Simulation summary

[HSE06] Cu2ZnSnS4 (I-4), As substituting for Cu (site 1 of 2), 1 in 8: calculated largest eigenvalue gap in the neighborhood of the Fermi level = 0.932 eV, calculated E_gap (HOMO-LUMO) = 0.932 eV